Simulation summary

At the r²SCAN level, Ru diffusion along the coincidence-site-lattice interface between Cu(111) and Ti(0001) (matched at 4:3 surface cells, rotated by 30°, Ti strained by -0.6% and -0.6%) (remark: this method missed its lab check; an idealized interface; metastable, as the host can rebuild around the defect) shows a migration barrier of the Ru_Cu–V_Cu complex in the [-101] direction of 1.12 eV and a migration barrier of the Ru_Cu–V_Cu complex in the [1-21] direction of 1.12 eV.